Computed values

At the the study of doping limits (r2SCAN, against HSE06's band edges) level, zincblende ZnPo shows a n-type doping limit below the conduction-band bottom of -0.71 eV and a p-type doping limit above the valence-band top of -0.42 eV.
At the r2SCAN meta-GGA level, Ag5Pt in P-62m shows a density of 12.04 g/cm³, an energy above competing phases of 21 meV/atom, a cohesive energy of 3.34 eV/atom and a states at Fermi level of 0.27 per eV per atom.
According to r2SCAN meta-GGA, AgNiF3 in Cmcm has a density of 6.18 g/cm³, an energy above competing phases of 7 meV/atom and a cohesive energy of 3.86 eV/atom.
At the r2SCAN meta-GGA level, Ga3IrMg2 in Cmcm shows a formation energy of -0.37 eV/atom.
At the DFT (PBEsol) level, the (01-11) surface of α-Ta2C in P-3m1 shows a work function of 4.49 eV.
At the r2SCAN meta-GGA level, a (100)-oriented surface of Pt8Pd in I4/mmm shows a surface energy of 1.90 J/m2.
At the r2SCAN+rVV10, against HSE06's band edges level, Ni_i in luzonite-type In0.75Ga0.25As in P-43m shows a defect's donor level, below the conduction-band bottom of 0.10 eV and a defect's deepest level, from the nearer band edge of 0.10 eV.
According to r2SCAN meta-GGA, a (0001)-oriented surface of AlTi2B6 in P6/mmm has a work function of 4.73 eV.